We ran DFT (r2SCAN) on rhombohedral NiCo2Fe6Y3 in R-3m and found that its resistivity times mean free path along worst axis is 18.1 ×10⁻¹⁶ Ω m² and its spin polarisation of current is 46 %.
When tetragonal Ga3Cu4PdSr2 in P-4m2 is calculated with DFT (r2SCAN), the resistivity times mean free path along worst axis is 22.5 ×10⁻¹⁶ Ω m².